Computed values

crystal & space group & case & functional & remark & result \\
\hline
Ca2Pt6Si & No. 12 & - & PET-OMat-S (machine-learned potential) & - & softest optical mode frequency at q = 0 (negative if unstable) 56.83 cm^-1 \\
NpO2F2 & R-3m & +3% uniaxial strain along [11-20] & rVV10 & - & softest optical mode frequency at q = 0 (negative if unstable) 88.11 cm^-1 \\
C32H30O8S2 & P-1 & at 1.5 GPa & r2SCAN+D3(BJ) & doubtful: the cell isn't fully relaxed & softest optical mode frequency at q = 0 (negative if unstable) 43.33 cm^-1 \\
LiYbAu2P2 & No. 164 & - & PET-OMat-S (machine-learned potential) & - & softest optical mode frequency at q = 0 (negative if unstable) 52.97 cm^-1 \\
C7H6Bi2 & No. 4 & - & rVV10 & - & softest optical mode frequency at q = 0 (negative if unstable) 13.43 cm^-1 \\
Zn6SSe2Te3 & Pm & - & Stillinger-Weber (force field) & - & softest optical mode frequency at q = 0 (negative if unstable) 62.46 cm^-1 \\
NiAl2Cu3 & Pmmm & - & DFT (LDA) & - & softest optical mode frequency at q = 0 (negative if unstable) 137.3 cm^-1 \\
Rb2SrF2I2 & No. 139 & - & SevenNet-0 (machine-learned potential) & - & softest optical mode frequency at q = 0 (negative if unstable) 16.95 cm^-1 \\
Cu3S2Se & No. 160 & - & N12 & - & softest optical mode frequency at q = 0 (negative if unstable) 48.10 cm^-1 \\
MnIrNiAl & No. 47 & - & PET-OMat-S (machine-learned potential) & doubtful: it relaxed to a cell whose proportions differ from the given one's by over 8% & softest optical mode frequency at q = 0 (negative if unstable) 94.95 cm^-1 \\
Mg4TiSnO8 & No. 2 & - & rigid-ion Morse (force field) & - & softest optical mode frequency at q = 0 (negative if unstable) 58.38 cm^-1 \\
CsKO2 & C2/c & - & SevenNet-l3i5 (machine-learned potential) & - & softest optical mode frequency at q = 0 (negative if unstable) 45.77 cm^-1 \\
Nb3V3RhGa & No. 146 & - & PET-OMat-S (machine-learned potential) & - & softest optical mode frequency at q = 0 (negative if unstable) 125.9 cm^-1 \\
Hg3ZnSe2Te2 & No. 160 & - & DFT-PBEsol & - & softest optical mode frequency at q = 0 (negative if unstable) 20.06 cm^-1 \\
ZrRuIr2 & No. 123 & - & optB88-vdW & - & softest optical mode frequency at q = 0 (negative if unstable) 123.6 cm^-1 \\
ZrPt4Se8Te2 & P3m1 & - & rVV10 & - & softest optical mode frequency at q = 0 (negative if unstable) 17.32 cm^-1 \\
Sn2HfPbO6 & No. 99 & - & MACE-MPA-0 (machine-learned potential) & - & softest optical mode frequency at q = 0 (negative if unstable) -115.7 cm^-1 \\
HZn2PSe5 & P-1 & - & SevenNet-0 (machine-learned potential) & doubtful: it relaxed to a cell whose proportions differ from the given one's by over 8% & softest optical mode frequency at q = 0 (negative if unstable) 26.46 cm^-1 \\
TlLaIn2Cl6 & No. 146 & - & DFT-r2SCAN & doubtful: it relaxed to a cell whose proportions differ from the given one's by over 8% & softest optical mode frequency at q = 0 (negative if unstable) 34.64 cm^-1 \\
Mn5Co6Ga & No. 65 & - & DFT-r2SCAN & - & softest optical mode frequency at q = 0 (negative if unstable) 141.0 cm^-1 \\
galena (PbS) & No. 225 & +0.5% biaxial strain in the (110) plane & DFT-r2SCAN & - & softest optical mode frequency at q = 0 (negative if unstable) 30.25 cm^-1 \\
COS & No. 160 & - & r2SCAN+D3(BJ) & - & softest optical mode frequency at q = 0 (negative if unstable) 103.5 cm^-1 \\
C2H3P & No. 36 & - & HSE06+D3 & - & softest optical mode frequency at q = 0 (negative if unstable) 44.86 cm^-1 \\
BaSrCu2S2F2 & P4mm & - & DFT-PBEsol & - & softest optical mode frequency at q = 0 (negative if unstable) 66.11 cm^-1 \\
Cd2Mg5S7 & No. 160 & - & PET-OMat-S (machine-learned potential) & - & softest optical mode frequency at q = 0 (negative if unstable) 29.24 cm^-1 \\
LaTaN2O & P4mm & - & SevenNet-l3i5+D3(BJ) (machine-learned potential) & - & softest optical mode frequency at q = 0 (negative if unstable) 84.16 cm^-1 \\
alpha-As & - & +2% uniaxial strain along [1-100], other dimensions held & r2SCAN+D3(BJ) & - & softest optical mode frequency at q = 0 (negative if unstable) 177.6 cm^-1 \\
YSc2Hf3N6 & No. 12 & - & PET-OMAD-S (machine-learned potential) & - & softest optical mode frequency at q = 0 (negative if unstable) 140.0 cm^-1 \\
ordered ZnSe0.125Te0.875 & No. 25 & - & PET-OMat-S (machine-learned potential) & - & softest optical mode frequency at q = 0 (negative if unstable) 36.11 cm^-1 \\
CaAlGe & No. 187 & on the lattice of BaAlGe & DFT-PBEsol & - & softest optical mode frequency at q = 0 (negative if unstable) -71.74 cm^-1 \\
WCrOs & No. 74 & - & PET-OMat-S (machine-learned potential) & - & softest optical mode frequency at q = 0 (negative if unstable) 49.48 cm^-1 \\
ScTaO4 & No. 65 & +2% uniaxial strain along [010], other dimensions held & DFT-PBEsol & - & softest optical mode frequency at q = 0 (negative if unstable) -42.75 cm^-1; ⟨ε_∞⟩ 5.313; n_∞ (orientational average) 2.305 \\